DFT results

At the r2SCAN+rVV10 level, Co₂FeAl(111) (Fm-3m)/Ag₃PSe₄(010) (Pmn2₁) (remark: this method failed a lab check: work of separation) shows a work of separation of 2.47 J/m².
At the r2SCAN+rVV10 level, ZnIn₂Se₄(100) (I-4)/PbTiO₃(100) (Pm-3m) shows a work of separation of 0.289 J/m², a shortest distance across of 2.85 Å and an interface dipole of -0.493 eV.
According to r2SCAN+rVV10, FeSe₂(101) (Pnnm)/Ga₂O₃(100) (C2/m) has a work of separation of 0.455 J/m², a shortest distance across of 2.87 Å and an interface dipole of -0.438 eV.
According to r2SCAN+rVV10, Cu(001) in contact with Zr-terminated SrZrO₃(010) (orthorhombic perovskite type) (remark: this method failed a lab check: a work of adhesion's change between two substrates) has a work of separation of 1.25 J/m², a work of adhesion (at most twice the metal's surface energy) of 1.25 J/m² and a contact angle of 112 degrees.
At the r2SCAN+rVV10 level, BeS(110) (F-43m)/RbHoO₂(10-14) (R-3m), fit 3 shows a work of separation of 1.01 J/m², a shortest distance across of 1.48 Å and an interface dipole of 2.63 eV.
At the r2SCAN+rVV10 level, TaO₂(100) (P4₂/mnm)/Si₂N₂O(010) (Cmc2₁), fit 4 (remark: this method failed a lab check: work of separation) shows a work of separation of 2.13 J/m².
At the r2SCAN+rVV10 level, Hf₃Si₂(110) (P4/mbm)/LaMg₂(110) (Fd-3m) shows a work of separation of 2.91 J/m², a shortest distance across of 2.52 Å and a contact potential of 1.27 eV.
According to r2SCAN+rVV10, MoS₂(0001) (P6₃/mmc)/BeAl₂O₄(100) (Pnma) has a work of separation of 0.596 J/m², a shortest distance across of 2.45 Å and an interface dipole of -0.866 eV.
At the r2SCAN+rVV10 level, PdS₂(001) (Pbca)/AlInP₂(001) (P-4m2) [zincblende (100)] shows a work of separation of 0.585 J/m², a shortest distance across of 2.85 Å and an interface dipole of -0.0277 eV.
According to r2SCAN+rVV10, AlGaN₂(100) (Pmc2₁) [wurtzite (11-20)]/Ca₃Ti₂O₇(110) (Cmc2₁) has a work of separation of 2.57 J/m², a shortest distance across of 1.75 Å and an interface dipole of 0.974 eV.
According to r2SCAN+rVV10, P63mc InN(0001)A on Pmn21 Cu2ZnSiS4(010) has a work of separation of 1.08 J/m², a shortest distance across of 1.73 Å and an interface dipole of -0.144 eV.
According to r2SCAN+rVV10, RbBr(110) (Fm-3m)/AlP(110) (F-43m), fit 2 has a work of separation of 0.438 J/m², a shortest distance across of 2.49 Å and an interface dipole of -2.60 eV.
At the r2SCAN+rVV10 level, Sr₃SiO(100) (Pnma)/Ge(110) (Fd-3m) shows a work of separation of 1.79 J/m², a shortest distance across of 2.30 Å and an interface dipole of -2.57 eV.
At the r2SCAN+rVV10 level, P21/m HfS3(001) on Pn-3m Cu2O(110) shows a work of separation of 0.838 J/m², a shortest distance across of 2.17 Å and an interface dipole of 0.894 eV.
According to r2SCAN+rVV10, P63/mmc Tc(0001) on Fm-3m Al(111) has a work of separation of 4.93 J/m², a shortest distance across of 2.66 Å and a contact potential of 0.561 eV.
At the r2SCAN+rVV10 level, ThS₂(001) (Pnma)/CaWO₄(112) (I4₁/a) shows a work of separation of 1.07 J/m², a shortest distance across of 2.25 Å and an interface dipole of 0.275 eV.
At the r2SCAN+rVV10 level, Fd-3m PrMg2(100) on Im-3m K(100), fit 3 shows a work of separation of 0.689 J/m², a shortest distance across of 3.51 Å and a contact potential of 1.18 eV.
According to r2SCAN+rVV10, AuZn(100) (Pm-3m)/Rb₂TeCl₆(100) (Fm-3m) (remark: this method failed a lab check: work of separation) has a work of separation of 0.310 J/m².
According to r2SCAN+rVV10, 2L-HfTeS₄ (remark: this method failed a lab check: work of separation) has a work of separation of 0.255 J/m².
At the r2SCAN+rVV10 level, Pm-3m ZrRu(111) on P4/nmm Bi2OS2(001) (remark: this method failed a lab check: work of separation) shows a work of separation of 2.65 J/m².
At the r2SCAN+rVV10 level, V(111) (Im-3m)/Zn(0001) (P6₃/mmc) shows a work of separation of 3.56 J/m², a shortest distance across of 2.59 Å and a contact potential of -0.490 eV.
According to r2SCAN+rVV10, NdNbO₄(110) (C2/c)/ZnO(10-10) (P6₃mc) has a work of separation of 1.40 J/m², a shortest distance across of 1.96 Å and an interface dipole of -1.68 eV.
According to r2SCAN+rVV10, AuZn(100) (Pm-3m)/BaAgP(10-10) (P6₃/mmc), fit 2 (remark: this method failed a lab check: work of separation) has a work of separation of 1.83 J/m².
At the r2SCAN+rVV10 level, VN(100) (Fm-3m)/PaIr₃(100) (Pm-3m) shows a work of separation of 3.51 J/m², a shortest distance across of 2.07 Å and a contact potential of -1.29 eV.